We ran r2SCAN+rVV10//rev-vdW-DF2 on atomic Ta adlayer on Al-terminated Al3Ta(110) (in-plane cell area 1.4 nm²) (remark: not checked against measurements; lies above a mixture of thinner and denser layers in rev-vdW-DF2) and found that its integral formation energy per adsorbate at 15.8 nm⁻², Ta(s) reference is 0.77 eV.
We ran B2GP-PLYP-D3(BJ)//ωB97X-D3(BJ) on the gas-phase dissociative electron attachment e⁻ + GeCl3(NEtMe) → GeCl2(NEtMe)⁻ + Cl (remark: not checked against measurements) and found that its thermochemical reaction threshold ΔE(0 K) is 0.79 eV.